We ran ωB97M-V//r²SCAN+rVV10 on an inhibitor layer of phenylphosphonic acid (bound by PhPO3H2 + OH* → PC6H6O3* + H2O) on OH-terminated amorphous SiO2 (4.1 OH nm⁻²) (supercell area of 1.45 nm²) (remark: r2SCAN+rVV10 missed its lab check on layers' densities and losses; one patch of a glass that a learned potential made; the slab has a lower form) and found that its reaction energy per added molecule (from 0 to 0.7 per nm²) is -0.93 eV, its reaction energy per added molecule (from 0.7 to 1.4 per nm²) is -0.86 eV, its reaction energy per added molecule (from 1.4 to 2.1 per nm²) is -1.40 eV, its reaction energy per added molecule (from 2.1 to 2.8 per nm²) is -0.60 eV, its reaction energy per added molecule (from 2.8 to 3.4 per nm²) is -0.50 eV and its reaction energy per added molecule (from 3.4 to 4.1 per nm²) is -0.12 eV.
When an ordered monolayer of the amine C4H11N (R-NH2 → RNH2*, R = butyl) on unmodified copper (111) is calculated with optB88-vdW on rev-vdW-DF2 geometries (remark: not checked against measurements; a small difference, which magnifies errors; at one density or more, not every molecule is bonded to the surface), the reaction energy per added molecule (on going from 4.55 to 5.21 per nm², negative if favourable) is -1.2 eV.
We ran r²SCAN+rVV10 on rev-vdW-DF2 geometries on an ordered monolayer of the phosphonic acid C11H23O3P (R-PO(OH)2 → RPO3H* + H*, R = undec-10-enyl, H* on a surface anion) on bare m-HfO2(-111) surface (remark: not checked against measurements; a small difference, which magnifies errors; at one density or more, a proton has passed between the heads, so the equation gives their average form; at one density or more, protons moved, so the layer isn't quite the equation's product) and found that its reaction energy per added molecule (on going from 2.29 to 4.58 per nm², negative if favourable) is -2.5 eV.
When an inhibitor layer of butyltrihydroxysilane (bound by Si(nBu)(OH)3 + OH* → SiC4H11O3* + H2O) on OH-terminated amorphous Al2O3 (7.2 OH nm⁻²) (supercell area of 1.11 nm²) is calculated with rev-vdW-DF2//r²SCAN+rVV10 (remark: r2SCAN+rVV10 missed its lab check on layers' densities and losses; one patch of a glass that a learned potential made; sensitive to the site; the slab has a lower form), the reaction energy per added molecule (from 0 to 0.9 per nm²) is -1.31 eV, the reaction energy per added molecule (from 0.9 to 1.8 per nm²) is -0.91 eV, the reaction energy per added molecule (from 1.8 to 2.7 per nm²) is -0.93 eV, the reaction energy per added molecule (from 2.7 to 3.6 per nm²) is -0.89 eV and the reaction energy per added molecule (from 3.6 to 4.5 per nm²) is 0.15 eV.
We ran optB88-vdW//r²SCAN+rVV10 on an inhibitor layer of benzotriazole (bound by benzotriazole → C6H4N3* + ½ H2) on TiN(100) (clean surface) (supercell area of 1.78 nm²) (remark: r2SCAN+rVV10 missed its lab check on layers' densities and losses; its electronic state is in doubt) and found that its reaction energy per added molecule (from 3.4 to 3.9 per nm²) is -2.35 eV, its reaction energy per added molecule (from 3.9 to 4.5 per nm²) is -1.87 eV, its reaction energy per added molecule (from 4.5 to 5 per nm²) is -0.87 eV and its reaction energy per added molecule (from 5 to 5.6 per nm²) is 1.26 eV.
We ran optB88-vdW//r²SCAN+rVV10 on an inhibitor layer of CF3C2H4SH (bound by CF3C2H4SH → C3H4SF3* + ½ H2) on bare W(110) slab (supercell area of 1.48 nm²) (remark: r2SCAN+rVV10 missed its lab check on layers' densities and losses; its electronic state is in doubt) and found that its reaction energy per added molecule (from 0 to 0.7 per nm²) is -2.40 eV, its reaction energy per added molecule (from 0.7 to 1.3 per nm²) is -2.45 eV, its reaction energy per added molecule (from 1.3 to 2 per nm²) is -2.62 eV, its reaction energy per added molecule (from 2 to 2.7 per nm²) is -2.62 eV, its reaction energy per added molecule (from 2.7 to 3.4 per nm²) is -2.65 eV and its reaction energy per added molecule (from 3.4 to 4 per nm²) is -2.65 eV.
We ran r²SCAN+rVV10 on rev-vdW-DF2 geometries on an ordered monolayer of the thiol C4H10S (R-SH → RS* + ½ H2, R = butyl) on unmodified molybdenum (110) (remark: not checked against measurements; a small difference, which magnifies errors) and found that its reaction energy per added molecule (on going from 3.58 to 4.09 per nm², negative if favourable) is -2.8 eV and its reaction energy per added molecule (on going from 4.09 to 4.77 per nm², negative if favourable) is -2.5 eV.
We ran r²SCAN+rVV10 on an inhibitor layer of bis(dimethylamino)dimethylsilane (bound by SiMe2(NMe2)2 → SiC6H17N2* + ½ H2) on bare Ru(0001) (1.57 nm² cell) (remark: this method missed its lab check on layers' densities and losses) and found that its reaction energy per added molecule (from 0 to 0.6 per nm²) is -2.20 eV, its reaction energy per added molecule (from 0.6 to 1.3 per nm²) is -1.40 eV, its reaction energy per added molecule (from 1.3 to 1.9 per nm²) is -0.79 eV and its reaction energy per added molecule (from 1.9 to 2.5 per nm²) is 0.69 eV.
When an ordered monolayer of the amine C18H39N (R-NH2 → RNH2*, R = octadecyl) on bare m-WO3(001) surface is calculated with r²SCAN+rVV10 on rev-vdW-DF2 geometries (remark: not checked against measurements; a small difference, which magnifies errors), the reaction energy per added molecule (on going from 1.84 to 3.69 per nm², negative if favourable) is -3.2 eV.